Calculated properties

FeRhCo2N (P2/m), O substituting for N, 1 in 6 | DFT-r2SCAN | N(E) within ~0.4 eV of EF: 0.654 states/eV per atom | spin polarisation of the electronic states near the Fermi level: -72.00 % | net μ_spin per cell: 44.52 μB | largest on-site spin moment: 3.102 μB
monoclinic YNi4Cu8 (C2/m) | DFT-PBEsol | N(E) within ~0.4 eV of EF: 0.618 states/eV per atom
orthorhombic Au4CuGa2 (Pbam) | r2SCAN+D3(BJ)-ATM | N(E) within ~0.4 eV of EF: 0.281 states/eV per atom
tetragonal Sr2Ag3AlSn4 (P-4m2), neutral Ag vacancy (5-fold site), 30-site supercell | DFT-r2SCAN | N(E) within ~0.4 eV of EF: 0.298 states/eV per atom
tetragonal Ca2Ag (I4/mmm), Li at the Ag position, 1 out of 9 | DFT-PBEsol | N(E) within ~0.4 eV of EF: 0.861 states/eV per atom
monoclinic Ti5Se8 (C2/m), S at the Se position (site 3 of 3), 1 out of 16 | optB88-vdW | N(E) within ~0.4 eV of EF: 0.707 states/eV per atom
Ta2WMoSe8 (P-6m2) | rMS-RPBEl | N(E) within ~0.4 eV of EF: 0.362 states/eV per atom
triclinic TaNb6Ru7 (P-1) | DFT-HSE06 | N(E) within ~0.4 eV of EF: 0.246 states/eV per atom
MgIrZn2 (I4/mmm), Rh substituting for Ir, 1 in 9 | r2SCAN+rVV10+SOC | N(E) within ~0.4 eV of EF: 0.346 states/eV per atom
Nb4MoSi3 (C2/c) | DFT-HSE06 | N(E) within ~0.4 eV of EF: 0.462 states/eV per atom
tetragonal HfTaV2Ge2 (P4mm) | HISS | N(E) within ~0.4 eV of EF: 0.271 states/eV per atom
tetragonal Pd15AgSn4 (P4/mmm), Bi at the Sn position (site 2 of 2), 1 out of 8 | N12 | N(E) within ~0.4 eV of EF: 0.595 states/eV per atom
monoclinic Co2PtNi3 (C2/m), neutral Pt-on-Co antisite (next to 6 Co and 6 Ni), 36-site supercell | DFT-r2SCAN | N(E) within ~0.4 eV of EF: 0.987 states/eV per atom | spin polarisation of the electronic states near the Fermi level: -70.45 % | net μ_spin per cell: 36.4 μB | largest on-site spin moment: 1.983 μB
orthorhombic Ir2NiCu2Al3 (Cmm2), neutral Cu vacancy, 32-site supercell | r2SCAN+rVV10+SOC | N(E) within ~0.4 eV of EF: 0.486 states/eV per atom
tetragonal HfTiGe (P4/nmm), neutral Ge-on-Ti antisite, 24-site supercell | SCAN+rVV10 | N(E) within ~0.4 eV of EF: 0.623 states/eV per atom
triclinic Mo4AsP7 (P1) | DFT (LDA) | N(E) within ~0.4 eV of EF: 0.189 states/eV per atom
Nb8V (I4/mmm) | OFR2 | N(E) within ~0.4 eV of EF: 1.445 states/eV per atom
tetragonal NiGa5 (I4/mcm), Mn at the Ni position, 1 out of 4 | DFT-PBEsol (remark: doubtful) | N(E) within ~0.4 eV of EF: 0.408 states/eV per atom
Y7Ga3N2 (P2/m) | DFT (LDA) | N(E) within ~0.4 eV of EF: 0.473 states/eV per atom
cubic Ba2ScPbO6 (Fm-3m), neutral Ba vacancy, 30-site supercell | DFT-HSE06 | N(E) within ~0.4 eV of EF: 0.736 states/eV per atom
rhombohedral Ag2Cr3TaS8 (R-3m), neutral Ag vacancy, 28-site supercell | DFT-r2SCAN | N(E) within ~0.4 eV of EF: 0.277 states/eV per atom | spin polarisation of the electronic states near the Fermi level: 57.86 % | net μ_spin per cell: 17.19 μB | largest on-site spin moment: 2.998 μB
B2 IrAl, Zn at the Ir position, 1 out of 16 | DFT-PBEsol | N(E) within ~0.4 eV of EF: 0.244 states/eV per atom
monoclinic Sr10Si10O (C2/m), Ba at the Sr position (14-fold site), 1 out of 20 | rMS-RPBEl | N(E) within ~0.4 eV of EF: 0.282 states/eV per atom
rock-salt indium phosphide | HSEsol | N(E) within ~0.4 eV of EF: 0.408 states/eV per atom
monoclinic Nb3Mo5CN7 (Pm), neutral Nb vacancy (site 1 of 3), 32-site supercell | DFT-HSE06 | N(E) within ~0.4 eV of EF: 0.240 states/eV per atom
tetragonal Zr3Te2 (I4/mmm) | mBEEF | N(E) within ~0.4 eV of EF: 0.669 states/eV per atom
monoclinic Sr2AgGa (P2_1/m), Ba at the Sr position (next to 4 Ag and 3 Ga), 1 out of 16 | DFT-r2SCAN | N(E) within ~0.4 eV of EF: 0.655 states/eV per atom
La2RhBi4 (P-4m2) | DFT-PBEsol | N(E) within ~0.4 eV of EF: 0.730 states/eV per atom
tetragonal ScTiSi (P4/nmm), Ta at the Ti position, 1 out of 8 | SCAN | N(E) within ~0.4 eV of EF: 0.776 states/eV per atom
Zr2Nb2C3 (R3m) | DFT-r2SCAN | N(E) within ~0.4 eV of EF: 0.466 states/eV per atom
rhombohedral perovskite LaCuO3, Na at the La position, 1 out of 8 | DFT-HSE06 | N(E) within ~0.4 eV of EF: 0.179 states/eV per atom
CsCl-type YIn, neutral C interstitial, 32-site supercell | DFT-PBEsol | N(E) within ~0.4 eV of EF: 0.550 states/eV per atom